DFT results

rhombohedral MgS2O6 in R3, #146 / HSE06+D3(BJ) / calculated smallest direct gap 7.464 eV / shear modulus (Hill average) 12.83 GPa / Young's modulus (Hill average) 31.56 GPa / elastic constant C11 77.17 GPa / elastic constant C12 12.45 GPa / elastic constant C13 -2.26 GPa
orthorhombic Cd2SnO4, +1.5% uniaxial strain along [001] / GW (G₀W₀@HSE06) / calculated smallest direct gap 2.181 eV
tetragonal ordered Mg0.5Cd0.25Hg0.25Te in I-4, #82 / PBEsol+D3 / hole mass (harmonic mean over directions) 0.256 m_e / shear modulus (Hill average) 10.99 GPa / Young's modulus (Hill average) 30.40 GPa / elastic constant C11 51.02 GPa / elastic constant C12 37.55 GPa
trigonal Ga2AlPSb2 in P3m1, #156 / r²SCAN+SOC / density of states within about 0.2 eV of the Fermi level 0.024 states/eV per atom
orthorhombic VNO2F6 in Cmmm, #65, at 2 GPa / DSH / calculated smallest direct gap 7.992 eV
hexagonal Al4SiC4 in P6_3mc, #186, +2.25% uniaxial strain along [11-20] / DFT-r2SCAN (remark: doubtful: a label or description may not fit the structure that was computed) / longest distance from Al to its first shell of neighbours 2.177 Å
tetragonal NiPtAl2 in P4/mmm, #123, on the lattice of RuPtAl2 / DFT-PBEsol (remark: without LO-TO splitting) / top optical phonon 318 cm⁻¹
Cd2MnI5Cl in Cm, +3% uniaxial strain along [100], other dimensions held / rVV10 / lowest optical phonon at the zone centre (negative if imaginary) 31.34 cm⁻¹
tetragonal ordered Sn0.5Ge0.5O2 in I-4m2, #119, at 5 GPa / DFT-PBEsol / volume 11.8 Å³ per atom
orthorhombic Sr2AgAuNi2Si4 in C222, #21 / HSEsol / calculated band gap 0.00 eV
NaZrAsO5 in C2/c / DFT-PBEsol / calculated band gap 3.09 eV
Mg2ZnO3 in I4/mmm / AM05 / volume 9.6 Å³ per atom
Y3Au2Ga in P4/mmm / DFT-HSE06 / density of states within about 0.2 eV of the Fermi level 0.416 states/eV per atom
trigonal Mo3HfS7Te in P3m1, #156 / r²SCAN+D3(BJ) / energy of formation -1.04 eV per atom
Mg3Zr2 in R-3m / DFT (LDA) / lowest optical phonon at the zone centre (negative if imaginary) 57.47 cm⁻¹
SnGeSi6 in P-42m, +2.4% biaxial strain in the (001) plane, other dimensions held / r²SCANh / calculated smallest direct gap 0.842 eV